Calculated properties

Calculations on the gas-phase dissociative ionization e⁻ + HfCl2(OMe)2 → HfCl(OMe)2⁺ + Cl + 2 e⁻ with r²SCAN-D4//ωB97X-D3(BJ) (remark: not checked against measurements) yield a thermochemical threshold at 0 K of 11.85 eV.
With r²SCAN-D4//ωB97X-D3(BJ), we obtain for the gas-phase dissociative ionization e⁻ + NbEtCl4 → NbEtCl3 + Cl⁺ + 2 e⁻ (remark: not checked against measurements) a thermochemical threshold at 0 K of 16.40 eV.
With B2GP-PLYP-D3(BJ)//ωB97X-D3(BJ), we obtain for the TaF4(AsH3) + F⁺ + 2e⁻ channel in the electron ionization of gas-phase TaF5(AsH3) (remark: not checked against measurements) a thermochemical threshold at 0 K of 23.58 eV.
Calculations on the gas-phase dissociative electron attachment e⁻ + SiMe3(OEt) → SiMe2(OEt)⁻ + CH3 with ωB97M-V//ωB97X-D3(BJ) (remark: not checked against measurements) yield a thermochemical threshold at 0 K of 3.02 eV.
Calculations on the gas-phase dissociative electron attachment e⁻ + TiCl3(StBu) → TiCl2(StBu) + Cl⁻ with r²SCAN-D4//ωB97X-D3(BJ) (remark: not checked against measurements) yield a thermochemical threshold at 0 K of 0.71 eV.
With r²SCAN-D4//ωB97X-D3(BJ), we obtain for the dissociative attachment process e + MgClI → Cl + MgI⁻ in the gas phase (remark: not checked against measurements) a thermochemical threshold at 0 K of 3.10 eV.
Calculations on the gas-phase dissociative ionization e⁻ + n-Si4H10 → SiH3SiH2SiH2⁺ + SiH3 + 2 e⁻ (parent molecule: tetrasilane) with CCSD(T)//ωB97X-D3(BJ) (remark: not checked against measurements) yield a thermochemical threshold at 0 K of 10.07 eV.
With ωB97M-V//ωB97X-D3(BJ), we obtain for the gas-phase dissociative ionization e⁻ + V(OMe) → V + OCH3⁺ (rearranged) + 2 e⁻ (remark: not checked against measurements; a ground state's spin is unsure) a thermochemical threshold at 0 K of 10.88 eV.
With PBE0-D3(BJ)//ωB97X-D3(BJ), we obtain for the gas-phase dissociative electron attachment e⁻ + SnMe3(NCO) → SnMe3 + NCO⁻ (remark: not checked against measurements) a thermochemical threshold at 0 K of 0.72 eV.
With r²SCAN-D4//ωB97X-D3(BJ), we obtain for the reaction GaBr3(CO)(g) + e⁻ → GaBr3⁻(g) + CO⁺(g) + e⁻ (remark: not checked against measurements) a thermochemical threshold at 0 K of 12.02 eV.
Calculations on the gas-phase dissociative electron attachment e⁻ + AlH(OMe) → AlH⁻ + OCH3 with PBE0-D3(BJ)//ωB97X-D3(BJ) (remark: not checked against measurements) yield a thermochemical threshold at 0 K of 3.05 eV.
Calculations on the gas-phase ion-pair formation e⁻ + InMe2(dmae) → InMe2⁻ + dmae⁺ (rearranged) + e⁻ (dmae: 2-dimethylaminoethoxo) with B2GP-PLYP-D3(BJ)//ωB97X-D3(BJ) (remark: not checked against measurements) yield a thermochemical threshold at 0 K of 7.71 eV.
With PBE0-D3(BJ)//ωB97X-D3(BJ), we obtain for the gas-phase dissociative electron attachment e⁻ + ZrMe2 → ZrMe⁻ + CH3 (remark: not checked against measurements; a ground state's spin is unsure) a thermochemical threshold at 0 K of 2.38 eV.
With B2GP-PLYP-D3(BJ)//ωB97X-D3(BJ), we obtain for the gas-phase ion-pair formation e⁻ + AlMe(NMe2)2 → AlMe(NMe2)⁺ + NMe2⁻ + e⁻ (remark: not checked against measurements) a thermochemical threshold at 0 K of 9.65 eV.
With r²SCAN-D4//ωB97X-D3(BJ), we obtain for the MnO + Br⁺ + 2e⁻ channel in the electron ionization of gas-phase MnOBr (remark: not checked against measurements) a thermochemical threshold at 0 K of 14.76 eV.
Calculations on the gas-phase dissociative ionization e⁻ + ZrCl2(NEt2) → ZrCl(NEt2)⁺ (rearranged) + Cl + 2 e⁻ with B2GP-PLYP-D3(BJ)//ωB97X-D3(BJ) (remark: not checked against measurements) yield a thermochemical threshold at 0 K of 11.15 eV.